First-principles data

Al6 As4 Ga1 P3 (R3m) by PET-OMat-S (machine-learned potential) → elastic stiffness constant C44 37.23 GPa, VRH Poisson's ratio 0.254, hardness (Vickers, empirical estimate) 6.400 GPa, polycrystalline longitudinal elastic wave velocity v_l 6.229 km s⁻¹, transverse acoustic velocity v_T in polycrystalline form 3.578 km s⁻¹, Debye temperature Θ_D from the average sound velocity 419.9 K
C2 In1 Mo4 Zn1 (P-6m2) by PET-MAD-S 1.6 (machine-learned potential) → elastic stiffness constant C44 88.84 GPa, VRH Poisson's ratio 0.293, polycrystalline longitudinal elastic wave velocity v_l 5.673 km s⁻¹, transverse acoustic velocity v_T in polycrystalline form 3.072 km s⁻¹, Debye temperature Θ_D from the average sound velocity 422.8 K
Ca2AgCd (P4/mmm) by PET-OMat-S (machine-learned potential) → elastic stiffness constant C44 23.08 GPa, VRH Poisson's ratio 0.280, polycrystalline longitudinal elastic wave velocity v_l 3.474 km s⁻¹, transverse acoustic velocity v_T in polycrystalline form 1.921 km s⁻¹, Debye temperature Θ_D from the average sound velocity 211.7 K
Au1 C2 Si1 Ta4 (P-6m2) by PET-MAD-S 1.6 (machine-learned potential) → elastic stiffness constant C44 110.8 GPa, VRH Poisson's ratio 0.318, polycrystalline longitudinal elastic wave velocity v_l 4.766 km s⁻¹, transverse acoustic velocity v_T in polycrystalline form 2.462 km s⁻¹, Debye temperature Θ_D from the average sound velocity 339.6 K